HfWO5 in I4mm, at 12 GPa by r²SCAN → lattice parameter a 5.305 Å, volumetric mass density 6.153 g/cm3, ⟨d_NN⟩ 1.827 Å, maximum first-shell O–neighbour separation r_max 1.968 Å
In6TeSSe4 in Cm, monoclinic, -1.2% biaxial strain in the (001) plane by PBE+D3(BJ) → lattice parameter a 11.73 Å, unit-cell edge length b 4.104 Å, lattice constant c 14.02 Å, volumetric mass density 6.114 g/cm3, ⟨d_NN⟩ 2.678 Å, shortest S–neighbor distance in the first coordination shell 2.580 Å